Calculated properties

barium magnesium bismuth fluoride BaMgBiF in P4/nmm, S substitutional on F, 1 in every 8 substituted by DFT (PBEsol) → ΔE_sub 4.1 eV
D019 Ti3Al, Mg substitutional on Ti, 1 in every 18 substituted by SCAN (remark: doubtful: it includes the strain energy of another functional's geometry) → ΔE_sub 0.9 eV